Computed values

Crystal & System & Theory & Remark & Result \\
\hline
the reaction CH3CHCHC* → CH2CHCHC* + H* on Al/Sc-terminated Al3Sc(111) & - & optB88-vdW//rev-vdW-DF2 & the same calculation in rev-vdW-DF2 missed its lab check & E$_{a}$ from the adsorbed reactant 0.85 eV \\
H-transfer step from adsorbed CH$_{2}$C(CH)O to the Ru(10$\bar{1}$1) surface, CH$_{2}$C(CH)O* → CH$_{2}$C(C)O* + H* & - & optB88-vdW//rev-vdW-DF2 & the same calculation in rev-vdW-DF2 missed its lab check & E$_{a}$ from the adsorbed reactant 0.51 eV \\
the reaction CH2NH* → CH2* + NH* on Si-terminated tetragonal MoSi2(112) & - & rev-vdW-DF2 & this method missed its lab check; the surface itself rearranges & E$_{a}$ from the adsorbed reactant 1.37 eV; E$_{TS}$ relative to the gas-phase reactant -0.39 eV \\
the reaction Ti(NH)F3* → TiNF3* + H* on N/Ti-terminated TiN(100) & - & optB88-vdW//rev-vdW-DF2 & the same calculation in rev-vdW-DF2 missed its lab check & E$_{a}$ from the adsorbed reactant 1.50 eV \\
reaction Al(C2H5)2(acac)* → Al(C2H5)2* + acac* on Al-terminated θ-CuAl2(001) & acac: acetylacetonate & r2SCAN+rVV10//rev-vdW-DF2 & the same calculation in rev-vdW-DF2 missed its lab check; the surface itself rearranges; DFT didn't follow the whole path & E$_{a}$ from the adsorbed reactant 1.11 eV; E$_{TS}$ relative to the gas-phase reactant -0.93 eV \\
CHOH(ads) → CH(ads) + OH(ads) on mixed-terminated (Ni/Si) NiSi(111) & - & optB88-vdW//rev-vdW-DF2 & the same calculation in rev-vdW-DF2 missed its lab check & E$_{a}$ from the adsorbed reactant 0.06 eV \\
reaction Mo((CH3)3CN)2(N(CH3)2)(NH3)* → Mo((CH3)3CN)2(N(CH3)2)(NH2)* + H* on Mo/N-terminated β-Mo2N(001) & - & rev-vdW-DF2 & this method missed its lab check; the program warned about an electronic state; only an estimate, as no saddle converged & E$_{a}$ from the adsorbed reactant 0.50 eV \\
elementary step HCHO* + * → HCO* + H* on Al$_{3}$Ta(110) with Al termination & - & RPBE//rev-vdW-DF2 & the top lies below the separated reactants or products & E$_{a}$ from the adsorbed reactant 0.86 eV; E$_{TS}$ relative to the gas-phase reactant 0.00 eV \\
reaction SiClI* → SiCl* + I* on Si-terminated ZrSi2(021) (axes c < a < b) & - & optB88-vdW//rev-vdW-DF2 & the same calculation in rev-vdW-DF2 missed its lab check & E$_{a}$ from the adsorbed reactant 0.17 eV \\
splitting of surface-bound SiClOC(CH$_{3}$)(CHC(CH$_{3}$)(O)) into acac* and SiCl* on the Co/Si-terminated (110) facet of CoSi$_{2}$ & acac: acetylacetonate & r2SCAN+rVV10//rev-vdW-DF2 & the same calculation in rev-vdW-DF2 missed its lab check & E$_{a}$ from the adsorbed reactant 0.75 eV \\
H-transfer step from adsorbed CCHCH$_{2}$CHC to the Ir(111) surface, CCHCH$_{2}$CHC* → CCHCHCHC* + H* & - & RPBE//rev-vdW-DF2 & - & E$_{a}$ from the adsorbed reactant 1.23 eV \\
reaction Rh(cod)(Cp)* → Rh(cod)* + (Cp)* on Rh(111) & cod: 1,5-cyclooctadiene & optB88-vdW//rev-vdW-DF2 & the same calculation in rev-vdW-DF2 missed its lab check; the path may rise further; only an estimate, as no saddle converged & E$_{a}$ from the adsorbed reactant 0.40 eV; E$_{TS}$ relative to the gas-phase reactant -1.11 eV \\